LDA on r²SCAN+rVV10 geometries predicts that a shorted capacitor of polar (Pca21) Hf0.5Zr0.5O2 (001) between Ta-ended TaN(111) electrodes (8 cation planes thick, ordered alloy, rock-salt TaN strained to fit the film, abrupt single-domain model, polarization counted from cubic fluorite, with 1/2 O removed for each outermost cation at its top interface) (remark: not checked against measurements; an electrode reconstructed) has a difference in average electron barrier height of the two interfaces (polarization up minus down) of -0.68 eV and an energy difference between polarization states (up minus down) of 0.05 J/m². LDA on r²SCAN+rVV10 geometries gives a zero-bias junction of FE HfO₂(001) (Pca2_1) with Ti-terminated TiN(111) on both sides (8 cation planes thick, rock-salt TiN strained to fit the film, abrupt single-domain model, polarization counted from cubic fluorite, with 1 O added for each outermost cation at its top interface) (remark: not checked against measurements) a difference in average electron barrier height of the two interfaces (polarization up minus down) of -0.39 eV and an energy difference between polarization states (up minus down) of -0.49 J/m². r²SCAN+rVV10 gives a shorted FeCAP made of (001)-oriented Pca21 Hf₀.₅Zr₀.₅O₂ and W(110) electrodes (8 cation planes thick, ordered alloy, bcc W strained to fit the film, single domain, polarization counted from cubic fluorite, with Ge in place of all the outermost cations at its top interface) (remark: not checked against measurements; an interface reacted) a difference in average electron barrier height of the two interfaces (polarization up minus down) of -0.98 eV, an energy difference between polarization states (up minus down) of -0.10 J/m² and a V_TE at which both polarities are equally favorable in energy (first-order estimate) of 0.10 V.